First-principles data

When RuAl2 (Fm-3m) is calculated with MACE-MPA-0 (machine-learned potential), the bulk modulus is 124 GPa.
When TiZnMg2 (P4/mmm) is calculated with WC, the bulk modulus is 71 GPa.
We ran r²SCAN on Cr3W2 (C2/m) and found that its bulk modulus is 286 GPa.
We ran r²SCAN on CoSnAl2 (Cmcm) (on the lattice of CoGaAl2) and found that its bulk modulus is 198 GPa.
When BaSrPb (P4/nmm) is calculated with HISS, the bulk modulus is 23 GPa.
When YScCO (R-3m) is calculated with GGA-PBEsol, the bulk modulus is 142 GPa.
When CsBaH3 (Pm-3m) is calculated with GGA-PBEsol, the bulk modulus is 17 GPa.
We ran PET-OMat-S (machine-learned potential) on MoRe2B4 (Immm) and found that its bulk modulus is 325 GPa.
We ran PET-OMat-S (machine-learned potential) on Ti3Ta3Si4 (Amm2) and found that its bulk modulus is 174 GPa.
We ran PET-OMat-S (machine-learned potential) on Mg4LaGe3 (P4/mmm) and found that its bulk modulus is 54 GPa.
When LiCa2CuO4 (P4/mmm) is calculated with GGA-PBEsol, the bulk modulus is 114 GPa.
We ran PET-OMat-S (machine-learned potential) on LiInGeSe4 (I-4) and found that its bulk modulus is 21 GPa.
We ran rVV10 on KrF3 (P2_1/c) and found that its bulk modulus is 16 GPa.
We ran r²SCAN on K2TaBr6 (Fm-3m) and found that its bulk modulus is 15 GPa.
We ran PET-OMat-S (machine-learned potential) on IrCuNi2Al4 (R-3m) and found that its bulk modulus is 161 GPa.
We ran GGA-PBEsol on 9R-BaGeO3 (R-3m) and found that its bulk modulus is 123 GPa.